Simulation summary

CuC₄N₂H₄Cl₂ (C2/m)
functional: r2SCAN+rVV10
electron mass within layers: 9.5 m_e
electron density of states mass: 9.2 m_e
effective density of conduction states at 300 K: 7e+20 per cm³
distance to the next conduction band of its spin: 0.40 eV
hole mass: 5.7 m_e
hole mass within layers: 5.9 m_e

Ag₃Y₂Sr (P4/mmm)
functional: r2SCAN
mean Bader charge (Sr): 1.26 e
mean Bader charge (Y): 1.60 e
mean Bader charge (Ag): -1.49 e